Simulation summary

As1 S5 Sc7 in Cmcm, (010) slab, top layer As, then 2 S and 2 Sc by r2SCAN → directionally averaged tensile surface stress 0.3 N/m
Ga1 S3 Y1 in Ama2, Ni substituting for Ga by r2SCAN+rVV10 with HSE06 band edges → (+1/0) donor level above the valence band 0.36 eV, (+1/0) donor level below the conduction band 2.49 eV, (0/-1) acceptor level above the valence band 1.14 eV, (0/-1) acceptor level below the conduction band 1.71 eV, (-1/-2) double acceptor level above the valence band 2.60 eV, (-1/-2) double acceptor level below the conduction band 0.24 eV
Ag3 Sn1 in Fm-3m, (111) slab, top layer a half layer of Ag, then Ag and Sn by r2SCAN → specific surface energy 0.75 J m⁻²
O4 Sb1 V1 in I41md, (100) slab, top layer O, then VSbO2 by r2SCAN → work function Φ 5.24 eV
alpha-MnMoO4, (110) slab, top layer O, then O and Mn2O4, from the bulk band edges by HSE06 → electron affinity χ 2.93 eV
In1 Ni4 Tm1 in F-43m, (100) slab, top layer a half layer of Tm, then 2 Ni by r2SCAN → work function Φ 3.36 eV
Ag1 O3 Ta1 in R-3c, O vacancy by r2SCAN with HSE06 band edges (remark: further charges may be stable) → (+2/0) transition level above the valence band 2.76 eV, (+2/0) transition level below the conduction band 0.61 eV
IrAs3 in Im-3, O on As's site, in the growth that favours it most by r2SCAN with HSE06 band edges → defect formation energy E^f for a mid-gap Fermi level 2.03 eV
Cu1 La4 Li1 O8 in Cmmm, (131) slab, top layer a half layer of O, then 2 La, from the bulk band edges by r2SCAN → electron affinity χ 4.36 eV
Al1 N1, C–Li defect pair (C(N)–Li(Al)) by PBE0 (remark: C_N–Li_Al(+2) has rearranged away from the named sites; C_N–Li_Al can rearrange into a lower defect) → (+2/-1) transition level above the valence band 2.17 eV
CsB5O8 in P21/c, (100) surface, ending in O over O and BO, from the bulk band edges by HSE06 → ionization potential (IP) 9.02 eV
spinel ZnGa2O4 in Fd-3m, O vacancy by r2SCAN with HSE06 band edges (remark: further charges may be stable) → 300 K emission peak width (FWHM) for capture of a VBM hole by the 0 charge state 0.64 eV
Ca1 Cu1 S1 Se2 Y1 in Cmcm, (011) slab, top layer Cu, then Se, from the bulk band edges by HSE06 → ionization potential (IP) 6.07 eV
2H epsilon-GaSe, Cl substituting for Se, Wyckoff position 2g (0, 0, 0.35) by r2SCAN+rVV10 with HSE06 band edges → (+1/0) donor level above the valence band 1.12 eV, (+1/0) donor level below the conduction band 0.72 eV, (0/-1) acceptor level above the valence band 1.18 eV, (0/-1) acceptor level below the conduction band 0.67 eV
Cd2 Ge1 P4 Si1 in I-4, Cr substituting for Ge by r2SCAN with HSE06 band edges → 0–0 transition energy for hole capture starting from charge state -1 1.18 eV, relaxation energy for hole capture in charge state -1 0.19 eV, mean phonon energy E_ph for capture of a hole by the -1 charge state 31 meV, lower bound on the HR factor for hole capture at charge -1 6.2, classical activation energy for non-radiative capture of a hole by the defect with charge -1 1.28 eV, emission peak energy for radiative hole capture in charge state -1 0.99 eV
NbFeAs in Pnma, (101) surface, ending in NbAs over Nb by r2SCAN → work function Φ 4.10 eV
ordered Ba0.25Sr0.75O in Cmmm, (201) slab, top layer BaSr3O4, then BaSr3O4, from the bulk band edges by r2SCAN → ionization potential (IP) 3.65 eV
BaMg(CO3)2 in R-3c, F on O's site by r2SCAN with HSE06 band edges → 0–0 transition energy for hole capture starting from charge state 0 3.27 eV, relaxation energy for hole capture in charge state 0 2.91 eV, mean phonon energy E_ph for capture of a hole by the 0 charge state 54 meV, classical activation energy for non-radiative capture of a hole by the defect with charge 0 0.01 eV
Cd2ZnSe2S in Cmc21, (310) surface, ending in CdSe over CdZnSeS by r2SCAN+rVV10 → perpendicular relaxation of the outermost cadmium atoms away from the slab's central plane -0.58 Å, perpendicular relaxation of the outermost selenium atoms away from the slab's central plane 0.22 Å
Ba3 N2 O12 Si6 in P-3, (0001) slab, top layer a half layer of Ba, then Ba and 3 O by r2SCAN → energy of occupied surface states above the valence band maximum 0.10 eV, directionally averaged tensile surface stress 0.7 N/m
N1 Ti1 Zr3 in C2/m, (11-1) slab, top layer Zr, then Zr2Ti by r2SCAN → specific surface energy 1.61 J m⁻²
ordered Cd0.25Zn0.75Se in Amm2, Cd vacancy by r2SCAN+rVV10 with HSE06 band edges → no. of unpaired e⁻ (charge -1) 1, no. of unpaired e⁻ (charge -2) 0.00
In2 N1 Y6 in Fm-3m, (100) slab, top layer Y4N, then Y2In2 by r2SCAN → work function Φ 3.09 eV
Al2 Ca3 Ge2 in Immm, interstitial Ca diffusion, path: the easiest that leads in all three directions by r2SCAN on a learned potential's paths → E_m (3D) 0.75 eV